According to Tersoff (force field), GeSi2 (No. 12) has a lowest optical phonon frequency at Γ (imaginary shown as negative) of 152.5 cm^-1.